Q: What does r2SCAN molecular dynamics give for one impact of a neutral 8 eV He atom on bare W(100) (incident along the normal, on a line that passes 0.42 Å from W at the top and 1.76 Å from W 1.5 Å below the top, slab at 0 K) (remark: not checked against measurements; one trajectory, not a mean)?
A: The reflected He kinetic energy is 7.50 eV, the reflected He energy as a percentage of its incident energy is 93.8 %, the He reflection angle (from the surface normal) is 34 degrees and the angular deflection of the scattered helium from its initial direction is 146 degrees.